Calculated properties

amorphous SiO2 with 4.1 OH/nm², reaction O-H* + MoO2Cl2 → O-MoO2Cl* + HCl at a full inhibitor layer of pyridine (bound by pyridine → pyridine*; 2.1 per nm²), less one molecule per cell,, 1.45 nm² cell, gas at 10 Pa by transition-state theory on rev-vdW-DF2//r2SCAN+rVV10 (remark: not checked against measurements; one patch of a glass that a learned potential made; the slab has a lower form; with estimated vibrations) → Arrhenius activation energy of the reaction from the adsorbed state at 400 °C 0.93 eV, log10 of the first-order rate constant for reaction of the adsorbed species, in s⁻¹, at 400 °C 6.2, log kb (base 10, backward reaction, s⁻¹) at 400 °C 11.7, log10 of the reactive uptake coefficient at 400 °C -4.8
SiH3(NEt2) adsorbed on bare Ru(0001), coverage 0.99 per nm², reacted: split into SiC4H10N (on Ru) and 3 × H (on Ru), 2 Si-H and 1 C-H bonds opened by vdW-DF2 → d_min(Si_ads-Ru_surf) 2.39 Å
gaseous isopropanol (iPrOH), C atom (bonded to 3 H and C; one of 2 alike), isolated molecule by HSE06 ΔSCF on r2SCAN+rVV10 geometries → vacuum-referenced C 1s core-level binding energy calibrated against one experimental peak 290.57 eV, C 1s core-level shift with respect to C bound to 4 H atoms in gaseous CH4 -0.27 eV
gas-phase reaction Ru(tBu-amd)2(CO)2 → Ru(tBu-amd)(CO)2 + tBu-amd, tBu-amd: N,N'-di-tert-butylacetamidinato by PBE0-D3(BJ) (remark: not checked against measurements) → bond strength as the dissociation enthalpy at T = 298 K 297.9 kJ/mol, reaction entropy at 298 K and 1 bar 267 J/(mol K)